First-principles data

r²SCAN+SOC gives Sb substituting for S (site 2 of 3) in Cu3AsS4 (space group Pmn21) (1 in 16) (remark: doubtful: it includes the strain energy of another functional's geometry) a substitution energy of 1.75 eV.